OsAl (Pm3̄m, no. 221), point defect V_Al×, Δμ_i ≤ 0 and vacancy E_f ≥ 0 as the only bounds on the rich limits, no limits from other compounds; r²SCAN (remark: not checked against measurements; the vacancy reconstructs); formation energy (Os-rich): 2.20 eV; formation energy (Al-rich): 3.09 eV
O_i point defect near the interface of a-Al₂O₃ on a-InGaZn₄O₇, 0.7 Å into the amorphous Al2O3 from interface 1, bonded to 1 Al + 3 Zn at charge +1, bonded to 1 Al + 1 Ga + 1 Zn at charge -2, Fermi level at the VBM of amorphous InGaZn4O7, against O2 molecules; r²SCAN (remark: one site in one model; the defect moves or rebonds away from this site; not converged with the cell's size; not checked against measurements); formation energy (charge 0): 1.20 eV
Ti(CH₃) on Al(CH₃)-covered, Al-terminated Al₃Ti(110) (Al(CH₃) coverage 5.7 nm⁻²), slab cell with a surface area of 1.4 nm²; rev-vdW-DF2 (remark: this method missed its lab check on clean surfaces; the layer has a lower arrangement that the search missed; the search may have missed a lower arrangement of the layer); formation energy (against Ti(s), CH4(g) and H2(g)): 0.15 eV; change in adsorption energy from the clean surface (positive if weaker): -0.57 eV
interstitial H near the interface of pseudomorphic Al0.5Ga0.5N on GaN(0001), 6.3 Å into the Al0.5Ga0.5N from interface 1, the Ga face, (0001), of GaN against Al0.5Ga0.5N, bonded to 1 Ga + 1 N at charge +1, bonded to 1 Al + 2 Ga at charge -1, Fermi level at the VBM of GaN, against H2 molecules; HISS (remark: one site in one model; its depth differs with its charge; not checked against measurements); formation energy (charge +1): -1.27 eV; formation energy (charge -1): 5.47 eV
CCCHC(O)CO on the (100) surface of rhodium; r²SCAN+rVV10//rev-vdW-DF2 (remark: the same calculation in rev-vdW-DF2 missed its lab check); formation energy (against CH4(g), H2O(g) and H2(g)): 6.99 eV
single Ge vacancy in the near-interface region of GeO₂ on (001)-oriented Ge, site coordinated to 4 Ge in the Ge layer, 3.5 Å from interface 1, Fermi level at the top of the Ge valence band, with respect to elemental Ge; HSE06 (remark: one site in one model; not checked against measurements); formation energy (charge -3): 4.23 eV; formation energy (charge -4): 5.24 eV
Ir(C2H4)2Cp adsorbed on Ir(100); RPBE//rev-vdW-DF2 (remark: the same calculation in rev-vdW-DF2 missed its lab check); formation energy (against Ir(C2H4)2Cp(g)): 0.09 eV; formation energy (against Ir(s), CH4(g) and H2(g)): 11.77 eV
interstitial O in amorphous Ga-Zn oxide (Ga:Zn = 2:1), at a site where it rests at charge 0 as a peroxide ion, with O bonded to Ga at 1.90 Å, and O bonded to Zn at 2.05 Å, Zn at 2.08 Å, Ga at 2.19 Å, Fermi level at the conduction band minimum, against ½O2; DD-PBE0 (remark: a learned potential made the glass; not checked against measurements, and a related check on crystals missed; a single hole may be bound too weakly; one site in one model; includes a lasting rearrangement of the glass); formation energy (charge -1): -0.69 eV
CHCHN–NiSi(010) adsorption system (nickel/silicon surface termination, Miller indices in the b < a < c setting); rev-vdW-DF2 (remark: this method missed its lab check); formation energy (against CH4(g), NH3(g) and H2(g)): 2.07 eV
OH on N(CH₃)₂-precovered Mo(321) (3.6 N(CH₃)₂/nm²), slab cell with a surface area of 1.11 nm²; r²SCAN+rVV10//rev-vdW-DF2 (remark: the same calculation in rev-vdW-DF2 missed its lab check on clean surfaces); formation energy (against H2O(g) and H2(g)): -1.75 eV; change in adsorption energy from the clean surface (positive if weaker): 0.24 eV
N_O near the a-SiO₂/a-InGaZnO₄ interface, 2.5 Å into the amorphous InGaZnO4 from interface 1, at a site bonded to 1 Ga + 1 In + 1 Zn, Fermi level at the VBM of amorphous InGaZnO4, against N2 molecules and O2 molecules; r²SCAN (remark: one site in one model; not checked against measurements); formation energy (charge 0): 4.70 eV; formation energy (charge -1): 5.59 eV
an interstitial N2 molecule in amorphous In-Ga-Zn oxide (In:Ga:Zn = 3:1:2), at a site beside a void where it rests at charge 0 as an N2 molecule, with N bonded to no metal, and N bonded to no metal, Fermi level at the conduction band minimum, against N2 gas; HISS (remark: a learned potential made the glass; not checked against measurements; without dispersion; one site in one model); formation energy (charge 0): 0.16 eV
an O vacancy near the interface of HfO2/SiO2 on Si(001) (model 2), 1.1 Å into the amorphous HfO2 from interface 3, the second interface of SiO2 with HfO2, at a site bonded to 2 Hf + 1 Si, Fermi level at the VBM of Si, against O2 molecules; HSE06 (remark: one site in one model; not checked against measurements); formation energy (charge +1): 5.84 eV; formation energy (charge 0): 5.53 eV
AlH(CH₃) adsorbed on Al-terminated Al₃Ta(110) with 17.2 × 10¹⁴ atoms/cm² of predeposited Al, slab cell with a surface area of 1.4 nm²; rev-vdW-DF2 (remark: this method missed its lab check on clean surfaces); formation energy (against Al(s) and CH4(g)): 0.27 eV; change in adsorption energy from the clean surface (positive if weaker): 0.23 eV
CCCC(CF₃)O adsorbed on Al/Cu-terminated θ-CuAl₂(101); RPBE//rev-vdW-DF2 (remark: the same calculation in rev-vdW-DF2 missed its lab check; the surface itself rearranges); formation energy (against CH4(g), H2O(g), HF(g) and H2(g)): 10.73 eV
oxygen vacancy near the HfO₂/Ge(001) interface, 0.2 Å into the amorphous HfO2 from interface 2, the lower (001) face of Ge against HfO2, at a site bonded to 2 Ge + 1 Hf, Fermi level at the VBM of Ge, against O2 molecules; HISS (remark: one site in one model; includes a wider rearrangement of the stack; not checked against measurements); formation energy (charge 0): 2.81 eV
CHOH adsorbed on Ru(0001) precovered with 9.8 O per nm², 1.02 nm² cell; rev-vdW-DF2 (remark: this method missed its lab check on clean surfaces); formation energy (against CH4(g), H2O(g) and H2(g)): 1.32 eV
Ir(CH2CCH2) adsorbed on Si-terminated IrSi(011) (axes b < a < c) precovered with 16.5 Si per nm², 1.57 nm² cell; optB88-vdW//rev-vdW-DF2 (remark: the same calculation in rev-vdW-DF2 missed its lab check on clean surfaces; the surface itself rearranges); formation energy (against Ir(s), CH4(g) and H2(g)): 2.31 eV; change in adsorption energy from the clean surface (positive if weaker): -1.13 eV
CH on the Co/Si-terminated CoSi(100) surface at an initial Si adatom coverage of 15.4 nm⁻², slab cell with a surface area of 1.17 nm²; optB88-vdW//rev-vdW-DF2 (remark: the same calculation in rev-vdW-DF2 missed its lab check on clean surfaces); formation energy (against CH4(g) and H2(g)): 0.35 eV; change in adsorption energy from the clean surface (positive if weaker): -0.92 eV
a Si vacancy near the interface of Si2N2O on Si(001), 5.0 Å into the Si from interface 2, at a site bonded to 4 Si, Fermi level at the VBM of Si, against Si; HSE06 (remark: one site in one model; its rebonding leaves an atom further out short of a bond; not converged with the cell's size; not checked against measurements); formation energy (charge +2): 3.37 eV
atomic Si adsorbed on Si-terminated Mo3Si(110) precovered with 4.4 Cl per nm², slab cell with a surface area of 1.35 nm²; RPBE//rev-vdW-DF2 (remark: the same calculation in rev-vdW-DF2 missed its lab check on clean surfaces); formation energy (against SiH4(g) and H2(g)): -0.18 eV; change in adsorption energy from the clean surface (positive if weaker): 0.11 eV
oxygen vacancy near the a-HfO₂/a-In₂O₃ interface, site with 1 Hf and 2 In neighbors in amorphous In₂O₃, 0.6 Å away from interface 1, electron chemical potential at the a-In₂O₃ VBM, with respect to O₂ molecules; r²SCAN (remark: one site in one model; a lower state of another sort isn't counted; a lower structure may be missing; not checked against measurements); formation energy (charge +2): 0.03 eV
Sn on In's site near the interface of amorphous HfO2 on amorphous In3GaZn2O8, 1.8 Å into the amorphous In3GaZn2O8 from interface 2, at a site bonded to 6 O, Fermi level at the VBM of amorphous In3GaZn2O8, against grey Sn and tetragonal In; r²SCAN (remark: one site in one model; not checked against measurements); formation energy (charge +1): -1.08 eV
silicon vacancy near the interface between SiO₂ and Si₀.₅Ge₀.₅(001) strained to the Si lattice, 0.9 Å into the Si0.5Ge0.5 from interface 1, at a site bonded to 1 Ge + 2 O + 1 Si, Fermi level at the VBM of Si0.5Ge0.5, against Si; HSE06 (remark: one site in one model; the defect moves or rebonds away from this site; not converged with the cell's size; not checked against measurements); formation energy (charge 0): 0.79 eV
interstitial H near the interface of SiO2 on Si(001), 2.7 Å into the amorphous SiO2 from interface 1, bonded to 1 O at charge +1, bonded to 1 Si at charge -1, Fermi level at the VBM of Si, against H2 molecules; r²SCAN (remark: one site in one model; not checked against measurements); formation energy (charge 0): 2.36 eV; formation energy (charge -1): 2.63 eV
Ge vacancy near the SiO₂/relaxed Si₀.₂₅Ge₀.₇₅(001) interface, depth 9.0 Å into Si₀.₂₅Ge₀.₇₅ measured from interface 2, site with 3 Ge and 1 Si bonding partners, Fermi energy at the Si₀.₂₅Ge₀.₇₅ VBM, μ_Ge referenced to Ge; HISS (remark: one site in one model; a nearby site is lower; a lower state of another sort isn't counted; not checked against measurements); formation energy (charge 0): 4.19 eV; formation energy (charge -1): 4.50 eV
interstitial O near the interface of SiO2 on Si0.75Ge0.25(110) strained to Si, 0.3 Å into the Si0.75Ge0.25 from interface 1, bonded to 2 Si at charge 0, bonded to 2 Si at charge -2, Fermi level at the VBM of Si0.75Ge0.25, against O2 molecules; HISS (remark: one site in one model; its rebonding leaves an atom further out short of a bond; not checked against measurements); formation energy (charge -1): 0.36 eV
Zn_i point defect near the interface of a-HfO₂ on a-InGaZn₄O₇, 1.0 Å into the amorphous InGaZn4O7 from interface 2, bonded to 4 O at charge +2, Fermi level at the VBM of amorphous InGaZn4O7, against hcp Zn; r²SCAN (remark: one site in one model; includes a wider rearrangement of the stack; the defect moves or rebonds away from this site; not converged with the cell's size; not checked against measurements); formation energy (charge +2): -4.44 eV
oxygen vacancy near the HfO₂/GaN(0001) interface, HfO₂/GaN interface #2 (N-polar, (0001̄)), 1.5 Å on the amorphous HfO₂ side, bonded to 3 Hf, E_F at the valence-band top of GaN, O₂ molecules as reference; HSE06 (remark: one site in one model; a nearby site is lower; a lower state of another sort isn't counted; the defect moves or rebonds away from this site; a lower structure may be missing; not checked against measurements); formation energy (charge +2): 3.41 eV
interface-adjacent O interstitial in the Al₂SiO₅/GaN(0001) heterostructure, 1.3 Å into the amorphous Al2SiO5 from interface 2, the N face, (000-1), of GaN against Al2SiO5, bonded to 2 Al + 1 Si at charge +2, bonded to 3 Al at charge -2, Fermi level at the VBM of GaN, against O2 molecules; HSE06 (remark: one site in one model; includes a wider rearrangement of the stack; its depth differs with its charge; not checked against measurements); formation energy (charge -2): 3.23 eV
O atom on Ni-terminated δ-Ni₂Si(100) with axes b < a < c and a CO precoverage of 5.7 nm⁻², slab cell with a surface area of 1.05 nm²; optB88-vdW//rev-vdW-DF2 (remark: the same calculation in rev-vdW-DF2 missed its lab check on clean surfaces); formation energy (against H2O(g) and H2(g)): -0.32 eV; change in adsorption energy from the clean surface (positive if weaker): 0.03 eV
Pt(CH2)(CH3)(CO)2 adsorbed on Pt(111); rev-vdW-DF2 (remark: this method missed its lab check; a bond is so stretched that an adsorbate may be little more than its pieces; a ligand is bound by another atom than usual); formation energy (against Pt(s), CH4(g), H2O(g) and H2(g)): 3.69 eV